DFT results

We ran r²SCAN on orthorhombic ε-gallium oxide and found that its bulk modulus B is 201 GPa. Experimentally, Ga2O3 (β, C2/m) has a bulk modulus of 202 GPa.